Computed values

Formula & Symmetry & Method & Remark & Result \\
\hline
Zr$_{6}$Hf$_{3}$O & Cmc2$_{1}$ & r2SCAN & - & 44 component of the elastic stiffness tensor in Voigt notation 56.1 GPa; 55 component of the elastic stiffness tensor in Voigt notation 57.3 GPa; 66 component of the elastic stiffness tensor in Voigt notation 55.8 GPa \\
TiHf$_{2}$N$_{3}$ & Immm & r2SCAN & - & 11 component of the elastic stiffness tensor in Voigt notation 483 GPa; 12 component of the elastic stiffness tensor in Voigt notation 116 GPa; 13 component of the elastic stiffness tensor in Voigt notation 166 GPa; 22 component of the elastic stiffness tensor in Voigt notation 595 GPa; 23 component of the elastic stiffness tensor in Voigt notation 127 GPa; 33 component of the elastic stiffness tensor in Voigt notation 459 GPa \\
PtBaP & P2$_{1}$3 & r2SCAN & - & 11 component of the elastic stiffness tensor in Voigt notation 119 GPa; 12 component of the elastic stiffness tensor in Voigt notation 71.9 GPa; 44 component of the elastic stiffness tensor in Voigt notation 41.7 GPa \\
In2O3 & C2/m & r2SCAN & elastically unstable & 44 component of the elastic stiffness tensor in Voigt notation 53.9 GPa; 55 component of the elastic stiffness tensor in Voigt notation 37.2 GPa; 66 component of the elastic stiffness tensor in Voigt notation -8.3 GPa; 15 component of the elastic stiffness tensor in Voigt notation 11.2 GPa; 25 component of the elastic stiffness tensor in Voigt notation -7.0 GPa; 35 component of the elastic stiffness tensor in Voigt notation -20.3 GPa \\
PdMnSr$_{2}$O$_{6}$ & R$\bar{3}$ & r2SCAN+U & - & 15 component of the elastic stiffness tensor in Voigt notation 0.9 GPa \\
YIn3Se6 & P21/m & r2SCAN+rVV10 & - & 11 component of the elastic stiffness tensor in Voigt notation 105 GPa; 12 component of the elastic stiffness tensor in Voigt notation 49.7 GPa; 13 component of the elastic stiffness tensor in Voigt notation 49.2 GPa; 22 component of the elastic stiffness tensor in Voigt notation 111 GPa; 23 component of the elastic stiffness tensor in Voigt notation 33.5 GPa; 33 component of the elastic stiffness tensor in Voigt notation 86.1 GPa \\
Co$_{2}$V$_{2}$O$_{11}$Se$_{2}$ & P2$_{1}$/m & r2SCAN+U & - & 46 component of the elastic stiffness tensor in Voigt notation 11.8 GPa \\
potassium cuprate(III) & Cmcm & r2SCAN & - & 44 component of the elastic stiffness tensor in Voigt notation 24.2 GPa; 55 component of the elastic stiffness tensor in Voigt notation 9.2 GPa; 66 component of the elastic stiffness tensor in Voigt notation 9.4 GPa \\